Computed values

## an N vacancy in a stack of monoclinic HfO2(010) between TiN(001) electrodes, in the electrode's outer plane at interface 1, at a site bonded to 5 Ti, 9.4×10¹³ per cm²
LAK results
remark: one site in one model; not checked against measurements
formation energy at the electrode's Fermi level (against N2 molecules): 3.13 eV